Ba2MgZn3Ga4 in P-4m2, neutral Ba interstitial, 30-atom cell by DFT-r2SCAN => density of states within about 0.4 eV of the Fermi level 0.407 states/eV per atom
CoNaNi$_2$O$_6$ in C2/m, F$_{O}$ defect (site 1 of 2), 1-in-30 replacement by DFT-HSE06 => substitution energy -1.25 eV
AgAu$_2$Zn(11$\bar{2}$0) in R$\bar{3}$m, film 8.6 angstroms in thickness by vdW-DF3-opt2 (remark: doubtful) => density of states within about 0.2 eV of the Fermi level 0.274 states/eV per atom
AlF$_5$V(001) in Immm, film 11.3 angstroms in thickness by GAM => net moment 0.43 μB per atom
AgInSe2O8 in C2/m by MACE-MPA-0 (machine-learned potential) => bulk modulus 36 GPa
AlZnZr$_2$, film, in (010) orientation,, ~8 Å thick, indexed on the ordered crystal's axes, outermost Al replaced by Sn by DFT-HSE06 => work function 3.38 eV
CaSeO$_4$ (calcium selenate) in Cmce, F$_{O}$ defect (site 1 of 3), 1-in-16 replacement by revPBE0 => calculated widest gap near the Fermi level 3.375 eV, calculated gap between filled and empty levels 3.015 eV, net spin moment of the cell 1 μB, largest spin moment on one atom 0.233 μB
CoFe$_3$Mn(010) in Imm2, film 3.5 angstroms in thickness by HSEsol => density of states within about 0.2 eV of the Fermi level 0.207 states/eV per atom, spin polarisation near the Fermi level 34.08 %